Computed values

The (10-10) surface plane of Zr2Fe3Ge (zirconium iron germanide) (P63/mmc) (top layer 2 Ge, then 2 Fe and, on the other side, top layer 2 Fe, then Zr2Fe) was studied in DFT (r2SCAN), where its average surface formation energy equals 2.24 J m-2 and its mean tensile surface stress averaged over in-plane directions equals 0.8 N/m.